Simulation summary

The (010) surface of HfZrO4 [Pc] (15.7 Å film) was studied in HSE, where its CBM depth below vacuum equals 3.03 eV.
As substituting for C (site 4 of 6) in TiSiC2 [P3m1] (1 in 18) was studied in DFT-LDA (remark: doubtful), where its total magnetization of the cell equals 0.000 μ_B and its largest single-site spin moment (m$_{max}$) equals 0.000 μ_B.
Ca2Si3C [R32] was studied in WC, where its density of states within about 0.4 eV of the Fermi energy equals 0.303 states/eV per atom.
Within PBE+D3(BJ), BiSbSTe$_2$ [R3m] is found to have an atomic volume of 29.5 A^3/atom.
A sheet of ordered In$_{0.75}$Ga$_{0.25}$Se$_{0.75}$S$_{0.25}$ was studied in HSE (remark: doubtful: it includes the strain energy of another functional's geometry), where its alloy formation energy referenced to the corresponding In$_3$GaSe$_4$ and In$_3$GaS$_4$ sheets equals 0.168 meV per atom.
Within AM05, manganese incorporated on the titanium sublattice (site 6 of 8) in AlTi$_4$CN$_2$ [P3m1] (12.5% Mn substitution) (remark: doubtful) is found to have a density of states within about 0.4 eV of the Fermi energy of 0.495 states/eV per atom.
calcite LuBO3 [R-3c] was studied in PBE0@PBE, where its calculated max. energy gap near E$_F$ equals 7.884 eV and its calculated energy gap between occupied and unoccupied states equals 7.884 eV.
Within RPBE, P substituting for C in Ge2SiC [Pmm2] (25% P) (remark: doubtful: the cells may differ in a second way, such as a distortion that only some of them made, so their differences needn't come from the stated change) is found to have a density of states within about 0.4 eV of the Fermi energy of 0.198 states/eV per atom.
Bismuth incorporated on the cadmium sublattice in pyrochlore Ta$_2$Cd$_2$O$_7$ (on 1 of 8 sublattice sites) was studied in SCAN (remark: doubtful: it includes the strain energy of another functional's geometry), where its substitution energy equals 1.47 eV.
the ordered Sn$_{0.5}$Si$_{0.5}$O$_2$(0 1 0) surface [Cmmm] (t$_{film}$ = 12.9 Å) was studied in LAK, where its CBM depth below vacuum equals 5.20 eV.
Na5Li3O4 [P-43m] was studied in GGA-PBE, where its heat of formation equals -1.35 eV/atom.
Within HSE06@PBE, the zinc-blende GaAs(1 1 0) surface [F$\bar{4}$3m] (t$_{film}$ = 18.4 Å) is found to have a CBM depth below vacuum of 3.78 eV. As measured, it has an electron affinity of 4.07 eV (single crystal, (110) face, photoelectric threshold minus gap).